DFT results

crystal	space group	system	theory	net p-electron spin within the atom's projector augmented-wave sphere [electrons]
hafnium zirconate (HfZrO4)	Pc, #7	Ga on the Hf site next to N on the O site (GaHf–NO), polar orthorhombic phase, Hf and Zr in alternate (001) planes, charge +3, spin 1/2, on the O site with 1 Hf and 2 Zr at a mean 2.11 Å, about C1 symmetry, nucleus: O with 1 N at 1.35 Å, 1 Hf at 2.16 Å and 1 Zr at 2.36 Å, 1.35 Å from the atom with the most spin	hybrid DFT (HSE06)	0.082